{"compound": "Sn2Te3", "space_group": "R-3m", "method": "r²SCAN", "density of states within about 0.2 eV of the Fermi level [states/eV per atom]": 0.479}
{"compound": "Ge2Sn4SiC", "space_group": "Amm2", "system": "+0.8% uniaxial strain along [100]", "method": "HSE06", "density of states within about 0.2 eV of the Fermi level [states/eV per atom]": 0.105, "energy relative to the unstrained cell [meV/atom]": 0.387, "uniaxial stress, positive in tension [GPa]": 0.585}
{"compound": "Zr2Ag3", "space_group": "I4/mmm", "method": "LDA", "density of states within about 0.2 eV of the Fermi level [states/eV per atom]": 0.951}
{"compound": "NbRuCu", "space_group": "P63/mmc", "method": "WC", "density of states within about 0.2 eV of the Fermi level [states/eV per atom]": 0.702}
{"compound": "VTiCN", "space_group": "R3m", "method": "HSE06", "density of states within about 0.2 eV of the Fermi level [states/eV per atom]": 0.298, "mean Fermi velocity [10⁵ m/s]": 5.722}
{"compound": "WRhPtNi", "space_group": "I-4m2", "method": "r2SCAN+rVV10", "density of states within about 0.2 eV of the Fermi level [states/eV per atom]": 0.583, "mean Fermi velocity [10⁵ m/s]": 4.339}
{"compound": "TiPtAl5", "space_group": "P4/mmm", "method": "SG4", "density of states within about 0.2 eV of the Fermi level [states/eV per atom]": 0.488}
{"compound": "ScNi2P2", "space_group": "P-3m1", "method": "SCAN+rVV10", "density of states within about 0.2 eV of the Fermi level [states/eV per atom]": 0.788}
{"compound": "TiCo3Ga4", "space_group": "P4/mmm", "method": "HSE06", "density of states within about 0.2 eV of the Fermi level [states/eV per atom]": 0.235, "shear modulus (Hill average) [GPa]": 102.1, "Young's modulus (Hill average) [GPa]": 256.1, "elastic constant C11 [GPa]": 310.9, "elastic constant C12 [GPa]": 103.7, "elastic constant C13 [GPa]": 123.5}
{"compound": "TaTiWSi6", "space_group": "Fmm2", "method": "PBEsol", "density of states within about 0.2 eV of the Fermi level [states/eV per atom]": 0.268, "shear modulus (Hill average) [GPa]": 150.1, "Young's modulus (Hill average) [GPa]": 356.5, "Poisson's ratio (Hill average)": 0.187, "longitudinal speed of sound in a polycrystal [km/s]": 7.104, "transverse speed of sound in a polycrystal [km/s]": 4.406}
{"compound": "Ti4Ir", "space_group": "I4/m", "method": "AM05", "density of states within about 0.2 eV of the Fermi level [states/eV per atom]": 1.350}
{"compound": "Ti2MoZn", "space_group": "Fm-3m", "method": "r²SCAN", "density of states within about 0.2 eV of the Fermi level [states/eV per atom]": 0.913, "mean Fermi velocity [10⁵ m/s]": 3.189, "Drude plasma energy (mean over directions) [eV]": 4.314, "resistivity times mean free path, ρλ (mean over directions) [10⁻¹⁶ Ω m²]": 8.950}
{"compound": "Eu2PdPtGe6", "space_group": "Amm2", "method": "HSE06", "density of states within about 0.2 eV of the Fermi level [states/eV per atom]": 0.295, "spin polarisation near the Fermi level [%]": -2.21, "largest spin moment on one atom [μB]": 6.957}
{"compound": "V2Ni2PtPd", "space_group": "Pmm2", "system": "-1.5% biaxial strain in the (100) plane, other dimensions held", "method": "OFR2", "density of states within about 0.2 eV of the Fermi level [states/eV per atom]": 0.806, "energy relative to the unstrained cell [meV/atom]": 10.65, "mean in-plane stress, positive in tension [GPa]": -9.123}
{"compound": "Ti2Ru2NiCuAl2", "space_group": "P-4m2", "method": "optB86b-vdW", "density of states within about 0.2 eV of the Fermi level [states/eV per atom]": 0.719}
{"compound": "In3NbTe2", "space_group": "I4/mmm", "method": "r²SCAN", "density of states within about 0.2 eV of the Fermi level [states/eV per atom]": 0.904}